Computed values

Ni9MgLa2 (R3m, No. 160), (02-21) face / r2SCAN / surface energy: 1.62 J/m2
BaTi4O9 (barium tetratitanate) (Pmmn, No. 59) / r2SCAN+U / bulk modulus: 154 GPa
Ti8C2N3 (C2/m) / r2SCAN / shear modulus: 111 GPa / Young's modulus: 278 GPa
AlRh6Ti5 (Immm, No. 71), (0 0 1) face / r2SCAN / surface energy: 2.21 J/m2
Ag8Ga7TiO16 (R-3m) / HSE06 / volume: 12.2 Å³/atom
PbTiO4 (I41md) / HSE06 / net magnetic moment: 0.00 μB/atom
SnMgAg2S4 (I-42m, No. 121), spin-paired calculation / r2SCAN / formation energy: -0.65 eV/atom
LiNbO3-type ScFeO3 (R3c, No. 161) / HSE06 / computed band gap: 4.00 eV